Simulation summary

HfSn$_{2}$SiO$_{8}$ (space group #6); DFT-PBE (remark: doubtful: it includes the strain energy of another functional's geometry); E$_{f}$ -2.26 eV/atom
LaAu2Si2 (space group I4/mmm), on the lattice of LaMn2Si2; DFT-PBE; average nearest-neighbor distance 2.533 angstrom; average distance from the Au site to its 4 nearest neighbors 2.511 angstrom
CsAuSe (space group #63), (001) in-plane biaxial strain of +2.25%; DFT-r2SCAN; directional harmonic mean hole mass ⟨1/m$_{h}$*⟩⁻¹ 0.894 m₀; strain energy 2.807 meV/atom; average in-plane stress (tensile positive) 0.544 GPa
MnFe$_{2}$PdAs$_{8}$ (space group #10); DFT-PBE; largest local magnetic moment (spin contribution) 0.940 Bohr magnetons
TlPbI$_{3}$ (space group #63); DFT-r2SCAN (remark: without LO-TO splitting); ω$_{max}$(Γ) 104 1/cm
ScGaO$_{3}$ (space group #155); revPBE; calculated min. direct gap 4.113 eV
Ca$_{2}$CdSnCl$_{8}$ (space group #99), under an applied pressure of 4.5 GPa; PBE+D3(BJ); a-axis lattice constant 4.827 angstrom; unit-cell parameter c 12.38 angstrom; mass per unit volume 3.425 g cm⁻³; average nearest-neighbor distance 2.647 angstrom; shortest Ca–X distance (X in the first shell) 2.628 angstrom; maximum first-shell Ca–neighbour separation r$_{max}$ 3.414 angstrom
FeCo$_{7}$ (space group #123), -1% axial strain in the [100] direction; SevenNet-0 (machine-learned potential); volume 10.9 Å³/atom
phenacite-type Ge$_{3}$N$_{4}$; DFT-PBEsol; mass per unit volume 5.246 g cm⁻³; average nearest-neighbor distance 1.837 angstrom; a-axis lattice constant 8.057 angstrom; unit-cell parameter c 3.084 angstrom; average distance from the Ge site to its 4 nearest neighbors 1.841 angstrom; vs lab value: a = 8.038, c = 3.074 Å (β); Ge3N4 (phase not stated): density 5.25 g/cm³ (300 K)
B2 NiGa; SevenNet-l3i5 (machine-learned potential); second-order elastic constant C$_{11}$ 143.6 GPa; second-order elastic constant C$_{12}$ 146.0 GPa; second-order elastic constant C$_{44}$ 44.44 GPa
ZrMo$_{3}$N$_{4}$ (space group #164), under an applied pressure of 12 GPa; DFT-PBEsol; calculated energy band gap 0.00 eV
RuGe (space group Pm-3m); PET-OMat-S (machine-learned potential); compression modulus 200 GPa